First-principles data

Q: What does r2SCAN+rVV10 give for the reaction Si-O + HCl → Si-Cl + H-O of one molecule with one Si-O bond in BPSG with an atomic ratio B:P:Si = 3:2:14 (modeled as Si28B6P4O75) (product state for one 1.62 Å Si–O bond chosen for a low-energy transition state, attacked Si bonded to 4 O, leaving O bonded to 2 Si with a bond angle of 137°) (remark: the glass is a bond-switching model)?
A: The net atomic charge on the attacked Si (Bader) is 3.19 e, the partial charge (Bader) on the leaving O is -1.46 e, the QTAIM charge of the molecule's Cl atom is -0.75 e and the net Bader charge on the transferring H is 0.66 e.

Task: estimate the r2SCAN on HSE06 geometries result for a pair made of a Zr atom occupying a Hf lattice site and a missing O atom in polar orthorhombic HfO2 (space group Pca2_1) (charge -1, spin 1/2, on the O site with 4 Hf at a mean 2.18 Å, about C1 symmetry, nucleus: Hf with 6 O at 2.05 to 2.22 Å, 3.22 Å from the atom with the most spin) (remark: hardly checked against measurements for such a metal; the electron may be partly the host's own; the orbital term is left out, and may be large; the isotropic part lacks core polarization).
Answer: ¹⁷⁷Hf isotropic hyperfine parameter a_iso -3.21 MHz and dipolar ¹⁷⁷Hf hyperfine coupling constant T (A∥ = a_iso + 2T) 4.34 MHz

Q: What does LAK on r2SCAN geometries give for an O atom (bonded to 3 In; to 4 In without the defect; 2.68 Å from the defect) at an O vacancy (charge 0; the missing O was bonded to 4 In; nearest metals In at 1.7 Å, In at 2.2 Å, In at 2.4 Å, In at 2.8 Å and In at 3.3 Å) in amorphous indium-gallium oxide (3:1 In:Ga) (remark: such values missed their lab check; a learned potential made the glass; it may ionize in a larger cell)?
A: The NQCC C_Q for ¹⁷O is 2.86 MHz.

Task: estimate the DFT-r2SCAN result for vacancy-assisted Ta migration in RuTi (space group Pm-3m) (Ti-site substitutional–vacancy pair, vacancy also on the Ti site) (remark: not checked against measurements).
Answer: solute–vacancy binding energy (positive = attractive) 0.22 eV

Task: estimate the harmonic transition-state theory on RPBE//rev-vdW-DF2 result for the reaction AlCl3* → AlCl2* + Cl* on Al-terminated θ-CuAl2(001) precovered with 2.2 acac per nm² (1.83 nm² cell, acac: acetylacetonate) (remark: the surface itself rearranges; the layer rearranges into a lower form than its reference; the saddle has no imaginary mode on a rigid slab; counts from the reactant's rearranged layer; the top may be too high, as its layer is in a higher form than the reactant's; may be too fast, as any rise to the separated fragments isn't counted).
Answer: base-10 logarithm of the forward reaction rate constant in s⁻¹ at 200 °C 6.2, base-10 logarithm of the forward reaction rate constant in s⁻¹ at 300 °C 7.2 and base-10 logarithm of the forward reaction rate constant in s⁻¹ at 400 °C 8.0

Task: estimate the HISS result for the nitrogen vacancy with an added hydrogen atom near the interface of SiO2 deposited on GaN(1-100) (distance from interface 1 into the GaN: 0.5 Å) (remark: one site in one model; the passivant doesn't stay bonded at the defect; the same calculation in HSE06 missed its lab check).
Answer: E(0/-1) − E_V, with E_V of GaN 3.85 eV

Q: What does HSE06+D3(BJ) give for V_S near the a-Al2O3/1L-MoS2 interface (z = 1.5 Å into the ML MoS2 from interface 1, site with 3 Mo nearest neighbours) (remark: one site in one model; a broken-symmetry spin state; this method missed its lab check)?
A: The isotropic part of the 95Mo hyperfine tensor at the atom with the largest spin, charge state -1 is 42.2 MHz.

Task: estimate the DFT-r2SCAN result for an O atom (bonded to 4 In; to 2 In and 1 Ga without the defect; 1.91 Å from the defect) at an O vacancy with one H 3.5 Å away (charge -1; as H on metal; the missing O was bonded to 2 In and 1 Ga; the metals nearest to the vacant site are In at 1.7 Å, In at 1.8 Å, In at 2.1 Å, In at 3.0 Å and In at 3.6 Å) in amorphous In-Ga-Zn oxide (In:Ga:Zn = 4:1:1) (remark: such values missed their lab check; a learned potential made the glass; it may ionize in a larger cell; metals trap two of the electrons, and in HSE06 such forms are almost never as stable as charge +1; the sign means little, as η is near 1).
Answer: NQCC C_Q for ¹⁷O 3.02 MHz and η (EFG) 0.96

Q: What does DFT-HSE06 give for a W atom occupying an Al lattice site in ordered Ga0.875Al0.125As (space group F-43m) (chemically ordered alloy)?
A: The zero-phonon line for hole capture in charge state 0 is 0.96 eV, the E_rel (h⁺ capture at q = 0) is 0.08 eV, the E_em (radiative h⁺ capture, initial charge 0) is 0.88 eV and the PL FWHM (300 K, hole capture, initial charge 0) is 0.15 eV.

Task: estimate the LAK on r2SCAN geometries result for an O atom (bonded to 4 In; 2.83 Å from the defect) at interstitial H (charge -1; as a hydroxyl; nearest metals In at 2.6 Å, In at 2.7 Å, In at 2.9 Å, In at 3.2 Å and In at 3.2 Å) in amorphous form of In2O3 (remark: such values missed their lab check; a learned potential made the glass; metals trap two of the electrons, and in HSE06 such forms are almost never as stable as charge +1; includes a lasting rearrangement of the glass).
Answer: NQCC C_Q for ¹⁷O 2.95 MHz

Task: estimate the r2SCAN+rVV10 result for a parallel-plate capacitor of wurtzite-type AlN(0001) with both Cr(001) plates grounded (8 cation layers, mismatch taken up by straining the bcc Cr, abrupt interfaces, no domain walls) (remark: not checked against measurements).
Answer: minimum principal strain of the electrode matched to the film (tensile positive) -4.8 % and highest eigenvalue of the in-plane strain tensor of the electrode matched to the film (tension positive) -3.8 %

Q: What does PBEsol ΔSCF on HSE06 geometries give for a C atom (bonded to 3 Si at 1.84 to 1.85 Å; 2.3 Å from the defect's centre; 2.2 Å into the 4H-SiC from the interface) at a Si vacancy with added 2 H (charge -1; spin moment 1 μB; 2.1 Å into the 4H-SiC from the interface) in a stack of SiO2 on 4H-SiC(11-20) (remark: atoms' shifts narrowly missed their lab check; one small model of the interface; includes a move of the unpaired electrons, which photoemission may not show)?
A: The C 1s binding energy shift due to final-state effects, relative to the average inside the 4H-SiC with the defect absent is -1.03 eV.

Task: estimate the r2SCAN+rVV10 result for a free-standing (100) film of 8 cation layers cut from anatase (I41/amd) TiO2 (2×1 cell, with 2 × (3 O replaced by 2 N) on each face per 72 Å² cell) (remark: not checked against measurements; the k-mesh can miss a band edge).
Answer: VBM depth below the mean vacuum level of the two faces 6.13 eV, E_vac − E_CBM averaged over both faces 3.99 eV and calculated band gap E_g (counting any surface states) 2.15 eV

Q: What does r2SCAN+rVV10 give for the band of the bend of OH bonded to Si (mixed with the bend of OH bonded to Ge; the highest in wavenumber of 3 such; one mode per cell) at the reacting site before the step Ge-O-H* + Hf(NMe2)4 → Ge-O-Hf(NMe2)3* + HNMe2 (earlier: GeCl4 binds at O-H and loses Cl as HCl, then H2O replaces the grafted group's Cl with OH, releasing HCl (three times)) on Q³ α-cristobalite SiO2(101) surface (4.9 SiOH nm⁻²) (A_cell = 1.6 nm²) (remark: such values missed their lab check in r2SCAN+rVV10)?
A: The wave number (harmonic) is 1053 cm^-1 and the harmonic vibrational frequency upon H-to-D isotopic substitution is 794 cm^-1.

Task: estimate the r2SCAN+rVV10 result for WS2 multilayer (6 layers, AbA/BcB/AbA/BcB/CaC/AbA stacking, bottom to top) (atomic planes listed from the bottom, A/B/C for anions and a/b/c for cations) (remark: not checked against measurements).
Answer: difference in mean electrostatic potential at the atomic sites (layer 2 minus layer 1, counted from the bottom) -45.8 mV, transferred electron density Δn from layer 1 (lower) to layer 2 (upper) 1.65 ×10¹² cm⁻², difference in mean electrostatic potential at the atomic sites (layer 3 minus layer 2, counted from the bottom) 54.7 mV, transferred electron density Δn from layer 2 (lower) to layer 3 (upper) -1.74 ×10¹² cm⁻², difference in mean electrostatic potential at the atomic sites (layer 4 minus layer 3, counted from the bottom) -55.0 mV and transferred electron density Δn from layer 3 (lower) to layer 4 (upper) 1.73 ×10¹² cm⁻²

Q: What does HSE06 ΔSCF on r2SCAN geometries give for an O atom (of a hydroxyl; neighbours In at 2.18 Å (which has 5 O), In at 2.26 Å (6 O), In at 2.26 Å (6 O); H at 1.032 Å; 1.03 Å from the defect) at interstitial H (charge +1; as a hydroxyl; nearest metals In at 2.4 Å, Zn at 2.5 Å, In at 2.6 Å, In at 2.7 Å and In at 3.0 Å) in a-In–Ga–Zn–O with cation ratio In:Ga:Zn = 5:1:6 (remark: a learned potential made the glass; without the cell's charged background, about 0.2 eV higher per unit of positive charge)?
A: The O 1s chemical shift in binding energy, referenced to the average of all O sites in the defect-free film is 0.83 eV.

Task: estimate the PBEsol on HSE06 geometries result for a pair made of a Cl atom occupying a C lattice site and a Ga atom occupying a Si lattice site in 4H-CSi (space group P6_3mc) (4H, charge -1, S=1/2, C_h and Si_h sites, nearly C1-symmetric).
Answer: total spin population on the C atoms 0.34 electrons, total spin population on the Cl atoms 0.02 electrons, total spin population on the Ga atoms 0.00 electrons and total spin population on the Si atoms 0.64 electrons

Task: estimate the r2SCAN+rVV10 with HSE06 band edges result for interstitial Mn in monoclinic As2Se3 (space group P21/c) (in the growth that favours it most, with chemical potentials relative to the elements of -1.76 eV for Mn) (remark: a lower state may be missing; not checked against measurements).
Answer: formation energy at the VBM for charge state -3 7.22 eV and defect formation energy with E_F halfway between the VBM and CBM 1.43 eV

Task: estimate the DFT-PBEsol result for a single Pd atom adsorbed at an A-type, square-microfaceted step of Ru(0001) (remark: the same calculation in r2SCAN+rVV10 missed its lab check on metal adatoms).
Answer: adsorption energy at the step foot, relative to the free atom (negative = bound) -5.056 eV

Q: What does ωB97M-V/SMD//B3LYP-D4 give for the second saddle point on the path by which water, aided by NH3, cleaves the Si–N bond of the silicon nitride model compound Si(NHSiH3)2(NH2)-NHSiH3 in aqueous solution (3 further explicit waters, etchant at 1 mol/L, associative path; at this point: H transfer)?
A: The Wiberg bond index (WBI) for the Si-N bond to the departing group is 0.67, the intrinsic atomic orbital (IAO) charge on the Si center is 1.69 e and the leaving N atom charge (IAO) is -1.16 e.

Q: What does DFT-HSE06 give for a Ca atom occupying a La lattice site in rhombohedral perovskite AlLaO3 (energetically preferred configuration in each charge state) (remark: rough, as the host's stress is far from linear; the supercell may bias an open shell's anisotropy; not checked against measurements)?
A: The (+1/0) charge transition level above the VBM at -1.5% hydrostatic volume change is 0.122 eV, the (+1/0) charge transition level above the VBM at +1.5% hydrostatic volume change is 0.139 eV, the ε(+1/0) − E_VBM at +2% biaxial (001) strain is 0.142 eV and the CTL (+1/0) from the valence band edge at -1% strain, [100] uniaxial loading, most favourable orientation is 0.040 eV.

Q: What does DFT-HSE06 give for a C atom occupying a La lattice site in hexagonal La2O3 (space group P-3m1) (total spin moment of 1 μB in the -2 charge state and 2 μB in the -3 charge state, with a metastable structure in the -2 charge state) (remark: one charge is never the lowest (negative U); the same atoms are lower as another defect; such values missed their lab check)?
A: The reorganization energy in charge state -2, from the optimized geometry of charge state -3 is 1.30 eV and the reorganization energy in charge state -3, from the optimized geometry of charge state -2 is 1.21 eV.

Task: estimate the r2SCAN+rVV10 result for the ligand transfer Cl* + SiI(CH3)3 → I* + SiCl(CH3)3, which hands I to a top Mg atom (originally bonded to 5 Cl) on (10-14)-oriented MgCl2 surface (A = 1.56 nm² per surface cell) (remark: not checked against measurements).
Answer: adsorption energy of the unreacted molecule (negative = exothermic) -0.63 eV, overall reaction energy, separated reactants to separated products -0.01 eV and reaction energy from the separated reactants to the adsorbed products, before desorption 0.00 eV

Q: What does DFT-r2SCAN give for a Si dangling bond (backed by three O) with added H near the interface of SiO2 on Si(001) under 1.5% biaxial compression (d_int = 3.3 Å (in a-SiO2, from interface #2)) (remark: one site in one model; this method missed its lab check)?
A: The r(Si-H) at charge 0 is 1.465 angstrom, the harmonic Si-H stretch frequency at charge 0 is 2312 cm^-1, the anharmonic Si-H stretch wavenumber, charge state 0 is 2247 cm^-1, the harmonic vibrational frequency of the Si-D stretch, charge 0 is 1663 cm^-1 and the anharmonically corrected Si-D stretch wavenumber for charge state 0 is 1629 cm^-1.